Calculated properties

- NiSn2 (space group Fm-3m), neutral Ni vacancy, 24-atom cell: r2SCAN meta-GGA (remark: doubtful) electronic DOS in a window of about ±0.4 eV centered on the Fermi energy 0.357 states/eV per atom
- trigonal In3AlGa2Sb6 (space group P31m, trigonal): AM05 (remark: doubtful: it includes the strain energy of another functional's geometry) excess enthalpy over a mechanical mixture of P3m1 InGaSb2 and P3m1 InAlSb2 1.257 meV/atom
- ZrTiI4, neutral V_Zr in a sheet, 36-atom cell: HISS CBM depth below vacuum 3.70 eV
- hexagonal ZrNb3N4 (space group P-6m2, hexagonal), B_N (next to 6 Nb), 1 in 16: HSE06 hybrid DFT substitution energy 1.76 eV